Calculations on monoclinic (P21/c) HfO2 with Ta on 6.25% of cation sites and N on 3.12% of anion sites (stress-free, one quasi-random Hf30Ta2O62N2 cell) with LDA (remark: not checked against measurements) yield a mean optical permittivity of 5.17.
Calculations on interstitial H in amorphous In-Ga-Zn oxide (In:Ga:Zn = 3:1:1) (mean over samples) with HSE06 (remark: a learned potential made the glass; not checked against measurements; the RPA puts such levels lower in energy) yield a transition level below conduction band (+1/-1, between each charge's most stable site, counting only the hydride at -1) of -1.15 eV.
With r2SCAN, we obtain for a substitutional Rh dopant (Rh_Si) in diamond cubic Si (in its lowest form at each charge) (remark: the spin is unsure) a transition level above valence band (0/-1) of 0.75 eV, a pressure coefficient of the transition level's height above the valence band (0/-1) of -10 meV/GPa and a pressure coefficient of the transition level's depth below the conduction band (0/-1) of -8 meV/GPa. Experiment gives Si (Fd-3m) a defect level below the conduction band of 0.31 eV (for Rh, acceptor, substitutional).
Calculations on the gas-phase dissociation PhEt → Ph + C2H5 (parent molecule: ethylbenzene) with B2GP-PLYP-D3(BJ)//ωB97X-D3(BJ) (remark: not checked against measurements) yield a bond dissociation energy at 0 K of 4.30 eV.
With LC-ωPBE-D3(BJ)/SMD//B3LYP-D4, we obtain for the aqueous oxidation of the Si-H bond of Si(GeH3)(SiH3)(OH)-H (a cluster model of SiGe) by peracetic acid (3 further explicit waters, etchant at 1 mol/L, multistep oxidation) (remark: this method missed its lab check; in ωB97M-V/SMD it lies below a neighboring minimum, so is no barrier from that side) a Gibbs energy of the first transition state relative to the separated reactants (Si-O forms and 2 H transfers, 25 °C) of 66.5 kJ/mol and a Gibbs energy of the second transition state relative to the separated reactants (2 H transfers, 25 °C) of 67.3 kJ/mol.
Calculations on the aqueous-phase ligand substitution step [Fe(NH3)2(H2O)4]²⁺ + NH3 ⇄ [Fe(NH3)3(H2O)3]²⁺ + H2O with ωB97M-V/SMD//B3LYP-D4 with 12 explicit outer waters (remark: this method missed its lab check; the method's mean absolute error on like measurements is 1.8 log units) yield a log10 of the binding constant at 25 °C of 3.3 and a standard Gibbs energy of reaction at 25 °C of -18.8 kJ/mol.
With HSE06 on r²SCAN+rVV10 geometries, we obtain for polar orthorhombic ZrO2 (space group 29) with a cation-site Ge fraction of 9.38% (stress-free, one quasi-random Zr29Ge3O64 cell, uniform polarization reversal with oxygen crossing the cation planes, through Pbcm) (remark: the polar phase is strongly distorted) a calculated band gap (at the transition state) of 4.99 eV.
Calculations on initially bare monoclinic HfO2(-111), after replacing 3.1 O per nm² by S (1.31 nm² cell) with r²SCAN+rVV10 (remark: from a provisional projection) yield a mean ICOHP of the intact back bonds to O before the modification (surface Hf bonded to 1 S of the added atoms) of -4.73 eV and a mean ICOHP of the intact back bonds to O after the modification (surface Hf bonded to 1 S of the added atoms) of -4.82 eV.
With RPBE//rev-vdW-DF2, we obtain for the reaction NH2* + NH* → NH3* + N* on N/Ti-terminated TiN(100) an activation barrier from the separately adsorbed reactants of 1.30 eV.
Calculations on m-phase HfO2 (P21/c) containing scandium at 6.25% and tungsten at 3.12% of all cations (stress-free, one quasi-random Hf29Sc2WO64 cell) with r2SCAN (remark: not checked against measurements) yield a shortest edge of the pseudocubic cell of 5.106 Å, a middle edge of the pseudocubic cell of 5.173 Å and a longest edge of the pseudocubic cell of 5.290 Å.
With ωB97M(2)//PBE0-D3(BJ), we obtain for the gas-phase reaction Cu(nacnac)(py) → Cu(nacnac) + pyridine (nacnac: N,N'-dimethyl-2,4-pentanediiminato, py: pyridine) (remark: this method missed its lab check) a bond dissociation enthalpy at 298 K of 100.7 kJ/mol.
Calculations on an O vacancy with added F near the interface of orthorhombic Hf0.5Zr0.5O2(100) on amorphous SiO2 (0.3 Å into the orthorhombic Hf0.5Zr0.5O2 from interface 1) with HISS (remark: one site in one model; not checked against measurements) yield a passivation reaction energy (negative if exothermic) exchanging atoms with F2 molecules (Fermi level at mid-gap of orthorhombic Hf0.5Zr0.5O2) of -4.38 eV and a passivation reaction energy (negative if exothermic) from HF, releasing 1/2 H2 (Fermi level at mid-gap of orthorhombic Hf0.5Zr0.5O2) of -1.34 eV.
Calculations on an In atom (bonded to 5 O; 3.89 Å from the defect) at interstitial H (charge +1; as a hydroxyl; nearest metals In at 2.7 Å, In at 2.7 Å, In at 2.7 Å, In at 2.8 Å and In at 2.9 Å) in amorphous In2O3 with HSE06 on r²SCAN geometries (remark: such values missed their lab check, which had only other elements; a learned potential made the glass) yield a quadrupole coupling C_Q of ¹¹⁵In of 141 MHz.
Calculations on a N interstitial (N_i) in m-ZrO2 (charge +2, spin 1/2, about C1 symmetry, nucleus: Zr with 7 O at 2.02 to 2.26 Å and 1 N at 2.61 Å, 2.61 Å from the atom with the most spin) with DD-PBE0 on HSE06 geometries yield a quadrupole coupling eQVzz/h of ⁹¹Zr of 40.1 MHz and a net spin on the atom (in its Voronoi cell) of 0.001 electrons.
Calculations on a single Cu adatom on Co(0001) with Pt in a quarter of its top layer with transition-state theory on RPBE (remark: not checked against measurements; the added element's arrangement is assumed; only a scale, as the barrier is under 3 kT) yield a rate per path of hopping in the easiest direction (400 °C) of 1.3e+11 s⁻¹.
Calculations on Cr substituting for Ga (Cr_Ga) in ZnInGaO4 (R3m) with r2SCAN yield a unpaired electrons (charge +3) of 0.0, a unpaired electrons (charge +2) of 1, a unpaired electrons (charge +1) of 2, a unpaired electrons (charge 0) of 3, a local moment on the Cr atom (charge +2, in its PAW sphere) of 1.08 μB and a local moment on the Cr atom (charge +1, in its PAW sphere) of 1.83 μB.
Calculations on Sb substituting for Se (Sb_Se) in orthorhombic GeSe with DD-RSH-CAM yield a distance from the Sb atom to its nearest neighbour, Ge (charge 0) of 2.70 Å, a displacement of the Sb atom from the lattice site (charge 0) of 0.14 Å, a distance from the Sb atom to its nearest neighbour, Ge (charge -1) of 2.68 Å and a displacement of the Sb atom from the lattice site (charge -1) of 0.19 Å.
With transition-state theory with Eckart tunneling on PW6B95-D3(BJ)//ωB97X-D3(BJ), we obtain for the gas-phase oxidative addition CoCp(CO) + CH3OH → CoH(CH3O)Cp(CO) (remark: the same calculation in ωB97M-V missed its lab check on rates; needs a change of spin, so may be far slower; may be far slower at low pressure) a log10 of the rate constant in cm³ molecule⁻¹ s⁻¹ (100 °C, singlet path, high-pressure limit) of -30.5, a log10 of the rate constant in cm³ molecule⁻¹ s⁻¹ (200 °C, singlet path, high-pressure limit) of -27.3, a log10 of the rate constant in cm³ molecule⁻¹ s⁻¹ (300 °C, singlet path, high-pressure limit) of -25.2 and a log10 of the rate constant in cm³ molecule⁻¹ s⁻¹ (400 °C, singlet path, high-pressure limit) of -23.7.
With ωB97M-V//ωB97X-D3(BJ), we obtain for loss of Br⁻ from gaseous SnH2Br2⁻ to give SnH2Br (remark: not checked against measurements) a dissociation energy at 0 K of 1.58 eV.
With HSE06 ΔSCF, we obtain for an As atom (bonded to 2 Ga at 2.42 to 2.49 Å and 1 In at 2.56 Å; 0.8 Å into the In0.5Ga0.5As from the interface) in a stack of Al2O3/In0.5Ga0.5As(110) interface (remark: atoms' shifts narrowly missed their lab check; one small model of the interface; the alloy is an ordered stand-in) a core-level As 3d binding-energy shift (relative to the mean line inside the In0.5Ga0.5As) of -0.54 eV.
With ωB97M-V//ωB97X-D3(BJ), we obtain for gaseous NiHCl (name: chlorohydridonickel) a Cl 3p share of the orbital emptied by vertical ionization of 83 %, a Ni 3d share of the orbital emptied by vertical ionization of 16 % and a root-mean-square radius of the orbital emptied by vertical ionization of 1.4 Å.
With r²SCAN molecular dynamics, we obtain for one impact of a neutral 25 eV Ar atom on bare Si0.5Ge0.5(100), with buckled dimers (p(2×2)) (incident along the normal, on a line that passes 0.80 Å from Ge at the top and 1.81 Å from Ge 1.5 Å below the top, slab at 0 K, depths below the host's highest atom, negative above it) (remark: one trajectory, not a mean) a kinetic energy of the projectile (at 1.2 fs) of 24.99 eV, a kinetic energy of the projectile (at 7.1 fs) of 24.86 eV, a kinetic energy of the projectile (at 13.1 fs) of 24.14 eV, a kinetic energy of the projectile (at 19.2 fs) of 21.16 eV, a kinetic energy of the projectile (at 26.2 fs) of 11.34 eV and a kinetic energy of the projectile (at 28 fs) of 8.89 eV.
Calculations on the second intermediate in the aqueous cleavage of the Si-Si bond of SiH(OH)-SiH2 in the ring SiH(OH)(SiH2)3 (a cluster model of amorphous silicon) by F⁻ (3 further explicit waters, etchant at 1 mol/L, associative path; at this point: with the bond broken and a new group on the center) with ωB97M-V/SMD//B3LYP-D4 yield an intrinsic atomic orbital charge on the central Si of 1.27 e, an intrinsic atomic orbital charge on the leaving Si of -0.36 e and a Si-F Wiberg bond order (new bond) of 0.59.
Calculations on the reaction MoO2Cl2 → MoO2Cl* + Cl* at a full inhibitor layer of (dimethylamino)trimethylsilane (bound by SiMe3(NMe2) → SiC5H14N* + ½ H2; 1.9 per nm²), less one molecule per cell, on clean Ru(0001) (1.57 nm² cell, gas at 10 Pa) with transition-state theory on rev-vdW-DF2//r²SCAN+rVV10 (remark: not checked against measurements; an upper limit; with estimated vibrations) yield a log10 of the net rate per site in s⁻¹, ignoring competing reactions (250 °C) of 4.2, a log10 of the net rate per site in s⁻¹, ignoring competing reactions (400 °C) of 4.2 and a log10 of the net rate per site in s⁻¹, ignoring competing reactions (550 °C) of 4.1.
Calculations on a single gas-phase pair of neutral Ne and Sb atoms (lowest electronic state found, head-on collision, by centre-of-mass energy) with scalar-relativistic PBE0 (remark: not checked against measurements) yield a distance of closest approach (at 1000 eV) of 0.4999 Å and a distance of closest approach (at 3000 eV) of 0.3308 Å.
Calculations on random substitution of carbon by chlorine in TiC (Fm-3m) (2.9 per 100 lattice sites, or 6% of the C sites, atoms at rest, averaged over directions) with LDA + Kubo-Greenwood on PBEsol geometries (remark: not checked against measurements; the extrapolation to zero broadening is over 20% unsure) yield a residual resistivity of 69.3 μΩ cm and a residual resistivity per defect concentration of 24 μΩ cm per % of sites.
With PBE0-D3(BJ)//ωB97X-D3(BJ), we obtain for the gas-phase ion-pair formation e⁻ + iPrNH2 → iPr⁺ + NH2⁻ + e⁻ (parent molecule: isopropylamine) (remark: not checked against measurements) a thermochemical threshold energy at 0 K of 10.28 eV.
With transition-state theory on r²SCAN+rVV10, we obtain for the reaction Hacac → C5H7O2* + H* (by C-H scission, with further changes of bonds; Hacac = acetylacetone (enol)) on bare C54-TiSi2(001) (1.57 nm² cell, gas at 10 Pa) (remark: this method missed its lab check on sticking probabilities; assumes that the H is carried off; other bonds change too; the slab has a lower form; with estimated vibrations) a log10 of the net rate per site in s⁻¹, ignoring competing reactions (150 °C) of -3.8, a log10 of the net rate per site in s⁻¹, ignoring competing reactions (250 °C) of -0.8, a log10 of the net rate per site in s⁻¹, ignoring competing reactions (350 °C) of 1.2 and a log10 of the net rate per site in s⁻¹, ignoring competing reactions (450 °C) of 2.6.
Calculations on (111) cleavage with V replacing Cu atoms at the fracture plane in Cu (Fm-3m) (4.52 V per nm² or 1 per 4 primitive cells of the plane, neutral cell, cut between atomic planes 2.06 Å apart, with V in the crystal before cleaving) with r2SCAN yield a Bader charge of V of 0.97 e, a shortest V-Cu distance of 2.527 Å, a magnetic moment of V of 1.96 μB and an expansion normal to the sheet of 0.10 Å.
With PBE0-D3(BJ)/SMD//B3LYP-D4, we obtain for the aqueous cleavage of the Si-N bond of SiH3-NHSiH3 (a cluster model of hydrogen-rich nitride or polysilazane) by HF2⁻ (3 further explicit waters, etchant at 1 mol/L, associative path) (remark: this method missed its lab check; ωB97M-V's Si-N barriers are far below those from measured etch rates) a Gibbs energy barrier at 25 °C (largest rise from the reactants or any minimum reached first) of 47.4 kJ/mol and a log10 of the Eyring rate per bond in s⁻¹ (25 °C, 1 mol/L of etchant) of 4.5.
With ωB97X-D3(BJ), we obtain for the transition state of the gas-phase protolysis TiCl4 + CH3OH → Ti(CH3O)Cl3 + HCl (singlet path) a magnitude of the imaginary frequency of 842 cm-1 and a total Hirshfeld charge on the first reactant's atoms of -0.10 e.
With r2SCAN, we obtain for germanium solute at the Σ3[1-10](112) symmetrical tilt grain boundary in body-centered cubic molybdenum (one solute atom per 0.73 nm²) (remark: only its sign was checked against measurements) a Rice-Wang change in the work of separation per solute atom (negative if embrittling) (solute at its most stable site on either fracture surface) of -1.69 eV and a change in the work of separation per area (solute at its most stable site on either fracture surface) of -0.37 J/m².